Ga<sub>2</sub>PAs(110) slab [Pca2<sub>1</sub>], 9.6 Å thick film; PET-OMat-S (machine-learned potential); surface energy: 0.61 J/m2
MgSnZn2O4 [Cm], (010) surface, 6.7 Å film; PBEsol; surface energy: 0.51 J/m2
AgF2 [Pbcn], (010) surface, 15.9 Å film; PBEsol; surface energy: 0.78 J/m2
Sc<sub>3</sub>RhAu<sub>2</sub>(101) slab [P4/mmm], 9.4 Å thick film; PBEsol; surface energy: 1.64 J/m2
orthorhombic AISe(010) slab, 4.3 Å thick film; HSE06; surface energy: 0.26 J/m2
Ta<sub>4</sub>Nb<sub>2</sub>C<sub>5</sub>(110) slab [C2/m], 9.0 Å thick film; r2SCAN+SOC (remark: doubtful: it includes the strain energy of another functional's geometry); surface energy: 2.96 J/m2
Ru<sub>3</sub>PtAl<sub>4</sub>(11-20) slab [R-3m], 4.2 Å thick film; r²SCAN; surface energy: 2.52 J/m2
Zr2Ti2C3N [R-3m], (11-20) surface, 7.9 Å film; PBEsol; surface energy: 3.16 J/m2
Cr<sub>4</sub>SnS<sub>8</sub>(110) slab [F-43m], 10.6 Å thick film; PET-OMat-S (machine-learned potential); surface energy: 0.69 J/m2
TiMoSn(110) slab [I4/mmm], 6.7 Å thick film; r²SCAN; surface energy: 1.67 J/m2
MgPdGa(100) slab [I4mm], 4.9 Å thick film; PBEsol; surface energy: 1.48 J/m2
NiWP<sub>2</sub>(10-10) slab [P6<sub>3</sub>/mmc], 11.5 Å thick film; PBEsol; surface energy: 1.97 J/m2
BaGa<sub>2</sub>Si<sub>2</sub>(110) slab [Cmcm], 11.9 Å thick film; r2SCAN+SOC (remark: doubtful: it includes the strain energy of another functional's geometry); surface energy: 0.88 J/m2
Mg5Rh4Pd [P4/mmm], (110) surface, 4.4 Å film; PET-OMAD-S (machine-learned potential); surface energy: 1.49 J/m2
Cu<sub>2</sub>HfS<sub>2</sub>Se(100) slab [C2/m], 9.2 Å thick film; PBEsol; surface energy: 0.36 J/m2
In<sub>4</sub>GeS<sub>3</sub>(001) slab [Pmmn], 8.5 Å thick film; LDA (remark: doubtful: it includes the strain energy of another functional's geometry); surface energy: 0.44 J/m2
MgAuZn<sub>2</sub>(100) slab [I4/mmm], 4.0 Å thick film; r²SCAN; surface energy: 0.95 J/m2
AgCu<sub>2</sub>Al<sub>4</sub>(0001) slab [R-3m], 15.3 Å thick film; PET-OMAD-S (machine-learned potential); surface energy: 0.87 J/m2
Cs<sub>2</sub>PdH<sub>2</sub>(001) slab [Pnnm], 13.6 Å thick film; PBEsol; surface energy: 0.19 J/m2
trirutile-type MgBi<sub>2</sub>O<sub>6</sub>(001) slab, 14.7 Å thick film; PBEsol+D3(BJ); surface energy: 2.04 J/m2
InGaBP3 [Cm], (010) surface, 3.7 Å film; r²SCAN; surface energy: 0.57 J/m2
BaSr<sub>3</sub>Cu<sub>2</sub>(110) slab [C2/m], 12.5 Å thick film; PBEsol; surface energy: 0.59 J/m2
AlGeP(11-20) slab [P3m1], 9.8 Å thick film; HSE06 (remark: doubtful: it includes the strain energy of another functional's geometry); surface energy: 1.04 J/m2
CaPdBi(110) slab [F-43m], 4.7 Å thick film; r²SCAN; surface energy: 0.71 J/m2